| Compound | Symmetry | System | Method | Remark | Result |
|---|---|---|---|---|---|
| amorphous In-Zn oxide (In:Zn = 1:2) | - | In atom (bonded to 5 O; 3.26 Å from the defect) at interstitial H (charge -1; as H on metal; nearest metals Zn at 1.6 Å, In at 2.0 Å, Zn at 2.3 Å, Zn at 2.8 Å and In at 3.3 Å) | HSE06 on r²SCAN geometries | such values missed their lab check, which had only other elements; a learned potential made the glass; usually not the lowest form at this charge | ¹¹⁵In quadrupole coupling C_Q (eQV_zz/h) 102 MHz |
| Pd⁺ production in the gas phase through e⁻ + PdI → Pd⁺ + I + 2e⁻ | - | - | r²SCAN-D4//ωB97X-D3(BJ) | not checked against measurements; includes a large, rough spin-orbit shift | thermochemical reaction threshold ΔE(0 K) 10.74 eV |
| Ta-doped (10$\bar{1}$1)[1$\bar{2}$10] symmetric tilt GB in hcp Ru | - | 1 solute atom per 0.66 nm² | r2SCAN | only its sign was checked against measurements | effect of solute on work of separation, per solute atom, Rice-Wang (positive = cohesion-enhancing, negative = embrittling), without solute rearrangement to other surface sites 0.34 eV; ΔW$_{sep}$ per unit area, no solute redistribution after cleavage 0.08 J/m2 |
| gas-phase ion-pair formation e⁻ + BCl2(dmp) → BCl(dmp)⁺ + Cl⁻ + e⁻ | - | dmp: 3-dimethylaminopropyl | ωB97M-V//ωB97X-D3(BJ) | not checked against measurements | thermochemical reaction threshold ΔE(0 K) 6.06 eV |
| hydrogen-covered AlN(000$\bar{1}$) | - | reaction H(g) + H* → H2(g) (abstraction by a radical) at a surface N atom, H on 3 of every 4 surface atoms, 1.00 nm² slab cell | r²SCAN+rVV10 | not checked against measurements | reactant adsorption energy (negative if bound) -0.07 eV; net reaction energy including product desorption, from separated reactants to separated products 0.06 eV; pre-desorption reaction energy, from separated reactants to adsorbed products 0.00 eV; product desorption energy 0.06 eV |
| HfSiO$_{4}$ | I4$_{1}$/amd | point defect $\mathrm{As_{Hf}}$, μ$_{i}$ = μ$_{i}$(pure element) for every species | HSE06 | a hybrid suits this metal reservoir poorly; not checked against measurements | formation energy with the Fermi level at midgap 9.55 eV; favoured charge state with the Fermi energy at the middle of the band gap -1 e; formation energy at the VBM for charge state +1 9.25 eV; formation energy at the VBM for charge state 0 11.18 eV; formation energy at the VBM for charge state -1 13.16 eV; formation energy at the VBM for charge state -2 19.39 eV |
| wurtzite GaN | P6$_{3}$mc | point defect $\mathrm{W_{i}}$ | r²SCAN with HSE06 band edges | a lower state may be missing; a further charge may be stable | lowest stable charge state 0.00 e |
| hydroxylated α-cristobalite SiO$_{2}$(101) with 4.9 single silanols per nm² | - | reaction Mg-O-H* + HfCl4 → Mg-O-HfCl3* + HCl (next cycle's ligand exchange; following O-H* + MgCp2 → O-Mg(C5H5)* + CpH and then O-Mg(C5H5)* + H2O → O-Mg(OH)* + CpH; the grafted Mg is bonded to two O and one OH of the surface), in-plane supercell area 1.63 nm² | r²SCAN+rVV10 | not checked against measurements; the reference surface relaxed to a lower form | energy of reaction from isolated reactants to isolated products, at the best site identified -0.22 eV |
| Mg$_{3}$Pt | P6$_{3}$/mmc | after r2SCAN structural relaxation | r²SCAN + Boltzmann transport with a constant mean free path | not checked against measurements | transverse orbital magnetoresistance Δρ/ρ at Bλ = 100 T nm (averaged over three axes) 1.7 %; transverse orbital magnetoresistance Δρ/ρ at Bλ = 1000 T nm (averaged over three axes) 36 %; orbital LMR at B × MFP = 100 T nm (mean of three axes) 0.76 %; orbital LMR at B × MFP = 1000 T nm (mean of three axes) 15 % |
| amorphous oxide with a metal composition of In:Ga:Zn = 2:1:1 | - | In atom (bonded to 5 O; 3.66 Å from the defect) at an O vacancy holding one H (charge -1; as H on metal; the missing O was bonded to 1 In and 2 Ga; nearest metals Ga at 1.8 Å, In at 2.1 Å, Ga at 2.7 Å, In at 3.2 Å and Zn at 3.3 Å) | r2SCAN | such values missed their lab check, which had only other elements; a learned potential made the glass; it may ionize in a larger cell; metals trap two of the electrons, and in HSE06 such forms are almost never as stable as charge +1; includes a lasting rearrangement of the glass | ¹¹⁵In quadrupole coupling C_Q (eQV_zz/h) 279 MHz; η$_{Q}$ 0.80 |
| a shorted capacitor of wurtzite Al0.75Sc0.25N (0001) between Si-ended CoSi2(111) electrodes | - | 8 cation planes thick, ordered alloy with zigzag chains of the rarer cation, fluorite-type CoSi2 strained to fit the film, abrupt single-domain model | LDA on r²SCAN+rVV10 geometries | the same calculation in HSE06 missed its lab check; an electrode reconstructed | Schottky barrier for electrons Φ$_{Bn}$ (P away from the contact) 1.10 eV; φ$_{Bn}$ at the interface where P points from the film into the electrode 1.51 eV; Φ$_{p}$ (P pointing away from the interface) 2.45 eV; hole injection barrier at the electrode to which the polarization points 2.04 eV |
| rutile-structured TiO$_{2}$ with 2 aluminum substituted for titanium and 1 missing oxygen atom per 16 formula units | - | lowest arrangement found, (110) film strained 50% of the way to the lattice of IrO2, space group Cm, the ideal rutile cell's axes a ≤ b, single domain at 0 K and fixed strain | r²SCAN+rVV10 with PBEsol's Born charges and ε∞ | this method missed its lab check; the rutile cell can't hold a distortion that may lower it; for one orientation of the dopants; the cell is polar, so this may be a frozen ferroelectric's response; undoped rutile TiO2 comes out much too soft | out-of-plane differential permittivity averaged over fields from −1 to +1 MV/cm 71.4; through-thickness polarization induced by a 1 MV/cm field (polarity with the weaker response) 6.09 μC cm⁻²; out-of-plane energy storage density at 1 MV/cm (stiffer polarity) 3.01 J/cm³ |